At the ωB97M-V/SMD//B3LYP-D4 level, the third intermediate in the aqueous oxidation of the In-P bond of In(OH)2(H2O)-PH2 (a cluster model of InP) by H2O2 (2 further explicit waters, etchant at 1 mol/L, multistep oxidation; at this point: with the bond whole and a new group other than water on the metal after the oxidant has split) shows a In-P Wiberg bond order (bond to the leaving group) of 0.69, an intrinsic atomic orbital charge on the central In of 1.37 e and an intrinsic atomic orbital charge on the leaving P of 0.87 e.